Calculations on Pt3IrAl4 [R3] (-2% uniaxial strain along [0001]) with PET-MAD-S 1.6 (machine-learned potential) yield a volume of 14.3 Å³ per atom.